{"compound": "WSiC2", "space_group": "P63mc", "system": "-2.4% biaxial strain in the (10-10) plane", "method": "PBE", "density of states within about 0.2 eV of the Fermi level [states/eV per atom]": 0.447, "energy relative to the unstrained cell [meV/atom]": 20.11, "mean in-plane stress, positive in tension [GPa]": -11.16}
{"compound": "PtMoTe4", "space_group": "P-6m2", "system": "+2% biaxial strain in the (0001) plane, other dimensions held", "method": "LDA", "density of states within about 0.2 eV of the Fermi level [states/eV per atom]": 0.548}
{"compound": "hexagonal Al2ScSb3", "space_group": "P-6m2", "method": "r²SCAN", "density of states within about 0.2 eV of the Fermi level [states/eV per atom]": 0.367}
{"compound": "orthorhombic SnNi", "space_group": "Pnma", "method": "BLYP", "density of states within about 0.2 eV of the Fermi level [states/eV per atom]": 0.279}
{"compound": "orthorhombic NiCoHfY", "space_group": "Pmc21", "system": "+2.4% uniaxial deformation along [100], cell otherwise fixed", "method": "PBEsol", "density of states within about 0.2 eV of the Fermi level [states/eV per atom]": 0.739, "energy relative to the unstrained cell [meV/atom]": 4.514, "uniaxial stress, positive in tension [GPa]": 3.721}
{"compound": "tetragonal Ni3Pd3CoMn", "space_group": "P-4m2", "method": "r²SCAN", "remark": "not the ground state; doubtful", "density of states within about 0.2 eV of the Fermi level [states/eV per atom]": 0.817, "spin polarisation near the Fermi level [%]": -31.29, "largest spin moment on one atom [μB]": 3.710}
{"compound": "PdNiSi2", "space_group": "P21/m", "system": "+1% biaxial strain in the (001) plane, other dimensions held", "method": "PBEsol", "density of states within about 0.2 eV of the Fermi level [states/eV per atom]": 0.325, "energy relative to the unstrained cell [meV/atom]": 3.110, "mean in-plane stress, positive in tension [GPa]": 3.791}
{"compound": "trigonal Sn2SrSb2", "space_group": "P-3m1", "method": "optB88-vdW", "density of states within about 0.2 eV of the Fermi level [states/eV per atom]": 0.461}
{"compound": "monoclinic Sn4Ni3", "space_group": "C2/m", "system": "under biaxial strain of -0.8% in the (010) plane", "method": "PBEsol", "density of states within about 0.2 eV of the Fermi level [states/eV per atom]": 0.404, "energy relative to the unstrained cell [meV/atom]": 1.470, "mean in-plane stress, positive in tension [GPa]": -1.614}
{"compound": "CuO", "space_group": "P42/mmc", "method": "AM05", "density of states within about 0.2 eV of the Fermi level [states/eV per atom]": 0.560, "mean Fermi velocity [10⁵ m/s]": 2.955}
{"compound": "tetragonal MnNa4N2S", "space_group": "P4/mmm", "system": "under 4.5 GPa", "method": "r²SCAN", "density of states within about 0.2 eV of the Fermi level [states/eV per atom]": 0.226}
{"compound": "rhombohedral FeV3Zr2", "space_group": "R-3m", "method": "PBEsol", "density of states within about 0.2 eV of the Fermi level [states/eV per atom]": 0.962}